{"formula": "gas-phase reaction Si(NC4H8)(OMe)3 → Si(OMe)3 + NC4H8", "case": "NC4H8: pyrrolidino", "xc": "a collision-limit estimate on PBE0-D3(BJ)", "remark": "not checked against measurements", "log10 of an upper bound on the high-pressure rate constant in s⁻¹ (200 °C)": -24.1, "log10 of an upper bound on the high-pressure rate constant in s⁻¹ (300 °C)": -16.4, "log10 of an upper bound on the high-pressure rate constant in s⁻¹ (400 °C)": -11.0}
{"formula": "gas-phase reaction SbH2(NHtBu) → SbH2 + NHtBu", "xc": "a collision-limit estimate on r2SCAN-D4//PBE0-D3(BJ)", "remark": "not checked against measurements", "log10 of an upper bound on the high-pressure rate constant in s⁻¹ (200 °C)": -4.2, "log10 of an upper bound on the high-pressure rate constant in s⁻¹ (300 °C)": -0.2, "log10 of an upper bound on the high-pressure rate constant in s⁻¹ (400 °C)": 2.6}
{"formula": "the gas-phase reaction [MoI4]2 → 2 MoI4", "xc": "a collision-limit estimate on r2SCAN-D4//PBE0-D3(BJ)", "remark": "not checked against measurements; a ground state's spin is unsure; at the collision or kT/h limit", "log10 of an upper bound on the high-pressure rate constant in s⁻¹ (200 °C)": 13.0, "log10 of an upper bound on the high-pressure rate constant in s⁻¹ (300 °C)": 13.1}
{"formula": "gas-phase reaction [Mg(vinyl)2]2 → 2 Mg(vinyl)2", "xc": "a collision-limit estimate on PBE0-D3(BJ)", "remark": "not checked against measurements", "log10 of an upper bound on the high-pressure rate constant in s⁻¹ (200 °C)": 4.1, "log10 of an upper bound on the high-pressure rate constant in s⁻¹ (300 °C)": 6.8, "log10 of an upper bound on the high-pressure rate constant in s⁻¹ (400 °C)": 8.7}
{"formula": "gas-phase reaction HfI4 → HfI3 + I", "xc": "a collision-limit estimate on r2SCAN-D4//PBE0-D3(BJ)", "remark": "not checked against measurements", "log10 of an upper bound on the high-pressure rate constant in s⁻¹ (200 °C)": -21.1, "log10 of an upper bound on the high-pressure rate constant in s⁻¹ (300 °C)": -14.3, "log10 of an upper bound on the high-pressure rate constant in s⁻¹ (400 °C)": -9.6}
{"formula": "gas-phase reaction AlH2(SiMe3) → AlH2 + SiMe3", "xc": "a collision-limit estimate on PBE0-D3(BJ)", "remark": "not checked against measurements", "log10 of an upper bound on the high-pressure rate constant in s⁻¹ (200 °C)": -12.6, "log10 of an upper bound on the high-pressure rate constant in s⁻¹ (300 °C)": -7.4, "log10 of an upper bound on the high-pressure rate constant in s⁻¹ (400 °C)": -3.7}
{"formula": "gas-phase reaction Zr(SiH3)Cl3 → Zr(SiH3)Cl2 + Cl", "xc": "a collision-limit estimate on ωB97M(2)//PBE0-D3(BJ)", "remark": "not checked against measurements", "log10 of an upper bound on the high-pressure rate constant in s⁻¹ (200 °C)": -37.2, "log10 of an upper bound on the high-pressure rate constant in s⁻¹ (300 °C)": -27.7, "log10 of an upper bound on the high-pressure rate constant in s⁻¹ (400 °C)": -20.9}
{"formula": "the gas-phase reaction Ga(allyl)Cl2 → GaCl2 + allyl", "xc": "a collision-limit estimate on PBE0-D3(BJ)", "remark": "not checked against measurements", "log10 of an upper bound on the high-pressure rate constant in s⁻¹ (200 °C)": -7.2, "log10 of an upper bound on the high-pressure rate constant in s⁻¹ (300 °C)": -2.7, "log10 of an upper bound on the high-pressure rate constant in s⁻¹ (400 °C)": 0.4}
{"formula": "gas-phase reaction GaMe2(OAc) → GaMe2 + OAc", "xc": "a collision-limit estimate on ωB97M(2)//PBE0-D3(BJ)", "remark": "not checked against measurements", "log10 of an upper bound on the high-pressure rate constant in s⁻¹ (200 °C)": -35.0, "log10 of an upper bound on the high-pressure rate constant in s⁻¹ (300 °C)": -25.5, "log10 of an upper bound on the high-pressure rate constant in s⁻¹ (400 °C)": -18.8}
{"formula": "gas-phase reaction Si(NH2)(NMe2)3 → Si(NH2)(NMe2)2 + NMe2", "xc": "a collision-limit estimate on ωB97M-V//PBE0-D3(BJ)", "remark": "not checked against measurements", "log10 of an upper bound on the high-pressure rate constant in s⁻¹ (200 °C)": -25.4, "log10 of an upper bound on the high-pressure rate constant in s⁻¹ (300 °C)": -17.3, "log10 of an upper bound on the high-pressure rate constant in s⁻¹ (400 °C)": -11.6}
{"formula": "gas-phase reaction Ni(PF3)4 → Ni(PF3)3 + PF3", "xc": "a collision-limit estimate on ωB97M(2)//PBE0-D3(BJ)", "remark": "not checked against measurements", "log10 of an upper bound on the high-pressure rate constant in s⁻¹ (200 °C)": 0.7, "log10 of an upper bound on the high-pressure rate constant in s⁻¹ (300 °C)": 4.3, "log10 of an upper bound on the high-pressure rate constant in s⁻¹ (400 °C)": 6.8}
{"formula": "the gas-phase reaction SnMe3(NHtBu) → SnMe3 + NHtBu", "xc": "a collision-limit estimate on ωB97M(2)//PBE0-D3(BJ)", "remark": "not checked against measurements", "log10 of an upper bound on the high-pressure rate constant in s⁻¹ (200 °C)": -14.2, "log10 of an upper bound on the high-pressure rate constant in s⁻¹ (300 °C)": -8.3, "log10 of an upper bound on the high-pressure rate constant in s⁻¹ (400 °C)": -4.1}